compound	symmetry	system	functional	result
Cs2RbInI4	P2/m	Br substituting for I (next to 3 Cs, 1 In and 2 Rb), 1 in 16	DFT-HSE06	calculated widest gap near the Fermi level 3.695 eV; calculated gap between filled and empty levels 3.695 eV
CrRuIrGa	-	(110) film, thickness ≈ 10 Å, Mo substituted for the outermost Cr	DFT-r2SCAN	density of states within about 0.2 eV of the Fermi level 0.423 states/eV per atom; spin polarisation near the Fermi level 25.28 %; largest spin moment on one atom 2.479 μB